O vacancy near the SiO2/polar-GaN interfaces, 2.7 Å deep in a-SiO2 on N-face GaN (000-1), interface 2, 2 Si neighbours by TASK (remark: one site in one model; one charge is only metastable; not converged with the cell's size; the same calculation in HSE06 missed its lab check) => transition level above valence band of GaN (+2/+1) 3.51 eV
O vacancy close to the GaN(0001)/Al2O3 interface, 1.7 Å deep in a-Al2O3 on N-face GaN (000-1), interface 2, 3 Al neighbours by r2SCAN meta-GGA (remark: one site in one model; the defect moves or rebonds away from this site; a lower structure may be missing; the same calculation in HSE06 missed its lab check) => transition level above valence band of GaN (+2/0) 1.67 eV